compound; space group; system; functional; remark; result
the aqueous cleavage of the Si-N bond of Si(NH2)2(OH)-NHSiH3 (a cluster model of silicon nitride) by water (helped by H2SO4); -; 3 further explicit waters, etchant at 1 mol/L, its parts already together, associative path; r2SCAN-D4/SMD//B3LYP-D4; "this method missed its lab check; the change with temperature is unreliable; probably overstates the barrier, as another protonated group would leave first; ωB97M-V's Si-N barriers are far below those from measured etch rates"; "log₁₀(k_TST/s⁻¹) per bond (80 °C, [preassociated etchant] = 1 M) 6.6; log₁₀(k_TST/s⁻¹) per bond (160 °C, [preassociated etchant] = 1 M) 7.9"
α-cristobalite SiO2(101) with 4.9 single silanols per nm²; -; reaction O-H* + AlMe2Cl → O-AlMeCl* + CH4 (first ligand exchange), 1.63 nm² cell; transition-state theory on RPBE//r2SCAN+rVV10; r2SCAN+rVV10 missed its lab check on barriers; "log₁₀ of the rate of crossing the barrier from the gas, per free site, in s⁻¹, at p = 1 Torr and T = 400 °C 0.0; log10 of the rate constant in s⁻¹ from the adsorbed state at 100 °C 7.3; log10 of the rate constant in s⁻¹ from the adsorbed state at 200 °C 8.6; log10 of the rate constant in s⁻¹ from the adsorbed state at 300 °C 9.4; log10 of the rate constant in s⁻¹ from the adsorbed state at 400 °C 10.0"
amorphous InGaZnO4 (cooled at 270 K/ps); -; O atom (of those within 4 Å) whose 1s level changes most at interstitial H (charge -1); r2SCAN ΔSCF; "not checked against measurements; a learned potential made the glass; some sites aren't minima in HSE06; some sites include a lasting rearrangement of the glass; most sites probably have a lower form"; 1σ spread of the O 1s core-level binding-energy shift over 32 sites 0.39 eV
hydroxylated m-HfO₂(-111) with 2.3 terminal and 2.3 bridging OH groups per nm²; -; "band of the bend of OH bonded to two Hf (the lower in wavenumber of 2 such; one mode per cell) at the reacting site after the step O-H* + O-HfCl3* → (O)2HfCl2* + HCl (earlier: HfCl4 binds at O-H and loses Cl as HCl), cell covering 1.3 square nanometres"; rev-vdW-DF2; "such values missed their lab check in r2SCAN+rVV10; the product may have lower forms"; harmonic wavenumber 914 cm⁻¹
amorphous InGaZnO_x (In/Ga/Zn molar ratio 2/1/1); -; "O atom (bonded to 2 In and 1 Zn; to 2 In and 2 Zn without the defect; 3.34 Å from the defect) at an O vacancy holding two H (charge 0; as two H on metals; the missing O was bonded to 4 In; nearest metals In at 1.9 Å, In at 2.4 Å, In at 2.6 Å, In at 3.5 Å and In at 3.6 Å)"; r²SCAN; "not checked against measurements; a learned potential made the glass; includes a lasting rearrangement of the glass; with the core hole its sign may differ"; "O 1s binding energy shift in the initial-state approximation, relative to the O mean in the pristine film -0.19 eV; initial-state O 1s core-level shift (CLS) from the same atom's binding energy in the pristine structure -0.39 eV"
isolated Sb atom on suspended single-layer h-BN containing a hexavacancy whose 6 edge atoms are each passivated by one H; -; adsorption configuration, supercell of 72 atoms excluding the adatom; r2SCAN+rVV10; -; "E_HOMO vs. vacuum level on the side with the atom -5.77 eV; energy of the lowest unoccupied state referenced to the atom-side vacuum level -3.13 eV"
gas-phase reaction e + SiH₂BrI → SiH₂I + Br⁺ + 2e; -; -; r2SCAN-D4//ωB97X-D3(BJ); not checked against measurements; 0 K thermochemical threshold energy 15.59 eV
dissociative electron capture by gaseous P₂H₄ to give PH₂⁻ and PH₂; -; parent molecule: diphosphane; ωB97M-V//ωB97X-D3(BJ); not checked against measurements; 0 K thermochemical threshold energy 1.23 eV
the gas-phase reaction Al(CH3CH2CH2CH2)(CH3)2 → Al(CH3) + CH3CH2CH2CH2CH3; -; -; PBE0-D3(BJ); not checked against measurements; "molar reaction enthalpy at 298 K 147.1 kJ mol⁻¹; entropy change on reaction at a temperature of 298 K and a pressure of 1 bar 135 J/(mol K)"
gas-phase reaction ReF → Re + F; -; -; a collision-limit estimate on PBE0-D3(BJ); "not checked against measurements; a ground state's spin is unsure"; "log10 of the upper limit to the high-pressure-limit rate constant (s⁻¹) at 200 °C -29.8; log10 of the upper limit to the high-pressure-limit rate constant (s⁻¹) at 300 °C -22.0; log10 of the upper limit to the high-pressure-limit rate constant (s⁻¹) at 400 °C -16.5"
an O vacancy near the interface of Al2O3 on Al0.25Ga0.75N(0001); -; 3.9 Å into the amorphous Al2O3 from interface 2, the N face, (000-1), of Al0.25Ga0.75N against Al2O3, at a site bonded to 4 Al; HSE06; "one site in one model; this method missed its lab check"; isotropic Al-27 hyperfine coupling constant of the atom with the largest spin density, charge state +1 146.1 MHz
CN on the Al/Ni-terminated (110) surface of NiAl; -; -; RPBE//rev-vdW-DF2; the same calculation in rev-vdW-DF2 missed its lab check; ΔE_f (vs. CH₄(g), NH₃(g), H₂(g)) 2.97 eV
tetragonal (P42/nmc) Hf0.5Zr0.5O2 with La on 6.25% of the cation sites and compensating vacancies on 1.56% of the O sites; -; clamped to the polar phase's (111) plane at 0% biaxial strain, in its own lowest orientation, one quasi-random Hf15Zr15La2O63 cell; r2SCAN+rVV10; the tetragonal cell is distorted, and is tetragonal only on average; "Born effective charge Z* of La (average) 4.27 e; Born effective charge Z* of Hf (average) 5.25 e; Born effective charge Z* of Zr (average) 5.36 e; Born effective charge Z* of O (average) -2.66 e"
gas-phase dissociative ionization e⁻ + SiCl3(OtBu) → SiCl3⁺ + OtBu + 2 e⁻; -; -; B2GP-PLYP-D3(BJ)//ωB97X-D3(BJ); not checked against measurements; 0 K thermochemical threshold energy 12.96 eV
reaction HCl + Al(OH)₂(SbH₂)(H₂O) → AlCl(OH)₂(H₂O) + SbH₃ in aqueous solution; -; pure water as a continuum only, non-dissociated solutes at 1 mol/L; ωB97M-V/C-PCM//B3LYP-D4; checked against only a few measurements; Gibbs free energy of reaction at 25 °C -119.4 kJ mol⁻¹
B-Ta2O5; C2/c; Ti on Ta's site, in the growth that favours it most, with chemical potentials relative to the elements of -7.8 eV for Ti and -8.07 eV for Ta; r2SCAN with HSE06 band edges; not checked against measurements; "charge-state -1 formation energy (E_F at the VB maximum) 2.93 eV; charge-state -2 formation energy (E_F at the VB maximum) 7.31 eV; midgap formation energy 0.56 eV"
InAs (F-43m) with Se replacing 3.7% of the As atoms (6.6×10²⁰ cm⁻³); -; without spin-orbit coupling, r2SCAN+rVV10 cell size and shape kept as before doping, periodically spaced neutral dopants; TASK on r2SCAN geometries; not checked against measurements; "height of the Fermi level above the conduction band bottom for rigid-band doping of the pure crystal to the same free-electron density 1.285 eV; Fermi-level density of states N(E_F) for the same number of electrons in rigid host bands 3.5e+21 per eV per cm³"
He + Zr system (two neutral atoms in free space); -; pair energy minus the sum of the isolated-atom energies, lowest state found; scalar-relativistic ωB97M-V; not checked against measurements; "E_int at R = 1.3 Å 5.782 eV; E_int at R = 1.4 Å 3.701 eV; E_int at R = 1.5 Å 2.368 eV; E_int at R = 1.6 Å 1.533 eV; E_int at R = 1.8 Å 0.720 eV; E_int at R = 2 Å 0.442 eV"
amorphous InGaZnO_x (In/Ga/Zn molar ratio 5/1/3); -; "O atom (bonded to 2 In and 1 Zn; to 1 In and 2 Zn without the defect; 3.42 Å from the defect) at interstitial H (charge -1; as a hydroxyl; nearest metals Zn at 2.6 Å, In at 2.6 Å, Zn at 3.0 Å, In at 3.0 Å and In at 3.2 Å)"; r²SCAN; "such values missed their lab check; a learned potential made the glass; it may ionize in a larger cell; metals trap two of the electrons, and in HSE06 such forms are almost never as stable as charge +1; includes a lasting rearrangement of the glass"; "¹⁷O quadrupolar coupling constant C_Q 4.19 MHz; quadrupole asymmetry parameter η 0.23"
AlN:In (layered hexagonal, planarity enforced, 25% of all cation sites, alternate (0001) planes doped); -; variable-cell relaxation to zero stress, Al₃₆In₁₂N₄₈ supercell; r2SCAN+rVV10; not checked against measurements; energy difference from the wurtzite phase, E − E_wurtzite 382.7 meV per formula unit
Pt(CH2CHCH2)2 adsorbed on Si-terminated PtSi(011) (axes b < a < c); -; -; detailed balance with unit sticking on r2SCAN+rVV10//rev-vdW-DF2; the same calculation in rev-vdW-DF2 missed its lab check on binding energies; "common logarithm of the desorption rate coefficient k_des in s⁻¹ at 200 °C -28.8; common logarithm of the desorption rate coefficient k_des in s⁻¹ at 300 °C -20.7; common logarithm of the desorption rate coefficient k_des in s⁻¹ at 400 °C -15.0"
initially bare Si(100), with buckled dimers (p(2×2)), then modified (added HF: 0.8 per nm²); -; recoil ejection of H from the surface, kick along the outward normal to the H atom, which has 1 H-Si bond to the surface and lies 0.07 Å below the highest atom, 1.18 nm² cell at 0 K; r2SCAN molecular dynamics; this method missed its lab check on differences between elements' cohesive energies; "minimum recoil energy for ejection 3.57 eV; threshold recoil energy / frozen-atom removal energy 1.03"
β-Si₃N₄(0001) with surface group densities of 6.0 nm⁻² for NH₂ and 6.0 nm⁻² for NH; -; "etch step (*N)2(*NH)GeF + HF(g) → (*N)2GeF2···*NH2 (HF adding across the Ge-N back bond (to *NH); Ge in place of the reacting Si atom), computational cell spanning 1.50 nm² in the surface plane"; r2SCAN+rVV10; -; "calculated band gap of the thin slab before the reaction step, including surface states 3.91 eV; calculated electronic band gap of the thin slab in the transition structure, with surface states included 4.00 eV; calculated thin-slab energy gap with the products still on the surface, taking surface states into account 3.95 eV"
4H-silicon carbide; -; N substitutional on C next to an O substitutional on C, 4H polytype, charge 0, spin 1/2, on the hexagonal site of C and the quasi-cubic site of C, about Cs symmetry, nucleus: O with 2 Si at 1.66 Å, part of the defect, 2.4 Å from the atom with the most spin; HSE06; this charge is never the stable one; "¹⁷O isotropic hyperfine coupling constant -59.6 MHz; ¹⁷O axial hyperfine parameter b with A∥ = a + 2b -12.0 MHz; ¹⁷O NQCC -5.50 MHz; η 0.31; ∫(ρ↑ − ρ↓) dV over the atom's Voronoi cell 0.086 electrons; net s-electron spin within the atom's projector augmented-wave sphere 0.007 electrons"
the gas-phase ion-pair formation e⁻ + AlMe(OMe) → Al(OMe)⁺ + CH3⁻ + e⁻; -; -; r2SCAN-D4//ωB97X-D3(BJ); not checked against measurements; 0 K thermochemical threshold energy 10.11 eV
RhSi; Pnma; free-standing 0.58 nm diameter [010] nanowire, 6 atoms per repeat, as Rh3Si3, 300 K, current along the wire; PBEsol + non-self-consistent spin-orbit coupling on rescaled r2SCAN geometries; not checked against measurements; "ballistic-limit conductance (chemical potential shift Δμ = -0.2 eV) 2.02 G₀; ballistic-limit conductance (chemical potential shift Δμ = -0.1 eV) 2.00 G₀; ballistic-limit conductance (chemical potential shift Δμ = +0.1 eV) 1.74 G₀; ballistic-limit conductance (chemical potential shift Δμ = +0.2 eV) 2.48 G₀"
HfBr₄ on Mo(110) bearing a (2×1) half layer of O at threefold sites; -; molecular adsorbate, areal density 0.89 nm⁻²; r2SCAN+rVV10; partly dissociated, with a bond stretched by over 18%; "minimum Br-Mo distance between adsorbate Br and surface Mo 2.73 Å; minimum Hf-O distance between adsorbate Hf and surface O 2.02 Å; largest change in d(Br–Hf) from the free to the adsorbed molecule 0.518 Å"
polar orthorhombic HfO₂ (space group 29) with cation-site Gd at 6.25% and compensating O vacancies on 1.56% of the O sublattice; -; zero external stress, single Hf₃₀Gd₂O₆₃ SQS cell, concerted ferroelectric switching by O migration across the cation layers via Pbcm; GGA-PBEsol; "the same calculation in r2SCAN+rVV10 missed its lab check; real films switch at far lower fields"; "intrinsic coercive field for forward switching, from the steepest slope of the energy path 18.6 MV/cm; E_c (intrinsic, max. path slope, backward) 18.4 MV/cm"
gas-phase dissociative electron attachment e⁻ + VO(OMe)2 → VO(OMe) + OCH3⁻; -; -; B2GP-PLYP-D3(BJ)//ωB97X-D3(BJ); not checked against measurements; 0 K thermochemical threshold energy 3.03 eV
second transition state in the aqueous cleavage of the Ge-H bond of GeH(GeH3)2-H (a cluster model of germanium) by OH⁻; -; "1 further explicit water, etchant at 1 mol/L, direct path with no adduct; at this point: H transfer"; ωB97M-V/SMD//B3LYP-D4; -; "IAO charge on the central Ge atom 0.58 e; IAO charge on the leaving H -0.45 e"
Ge-doped InAs (F-43m, 6.25% of As sites substituted, 1.1×10²¹ cm⁻³); -; without spin-orbit coupling, r2SCAN+rVV10 cell size and shape kept as before doping, periodically spaced neutral dopants; LAK on r2SCAN geometries; not checked against measurements; "doped-to-undoped band velocity ratio at the Fermi surface, corrected for supercell band folding 1.04; unfolded spectral weight at the Fermi level 72 %; projection of the band onto Ge atoms at the Fermi surface 14 %; projected weight of the undoped band on the atom to be replaced, at the Fermi surface 4.5 %"
gas-phase oxidative addition Ru(chd)(CO)2 + HCl → RuH(chd)Cl(CO)2; -; chd: 1,3-cyclohexadiene; PBE0-D3(BJ)//ωB97X-D3(BJ); "the same calculation in ωB97M-V missed its lab check on transition metals' reaction enthalpies; the path may end in a higher isomer of the product"; ΔH of reaction at 298 K -94.5 kJ mol⁻¹